1. Mo3Si4 [I4/mmm]: PBEsol+DMFT highest long-lived on-site d-electron moment in the paramagnetic (PM) phase 0.064 μB, maximum short-time (τ = 0) d-shell moment 1.718 μB, mass enhancement m*/m 1.077